Mo(110)-(2×1) with 0.5 ML of O in threefold hollow sites, surface Mo atom (bonded to 2 O and 10 Mo, and to S of the adsorbate; 1.1 Å below the adsorbate-free surface's top heavy atom) beside reacted HexSH (split into C6H13S (on Mo) and H (on Mo)), adsorbate coverage of 0.89 per nm² by r2SCAN on r2SCAN+rVV10 geometries (remark: other products may be lower) => initial-state Bader charge of Mo (no core hole) 0.74 e, net Bader charge of the core-ionized molybdenum atom, core-hole charge included 0.27 e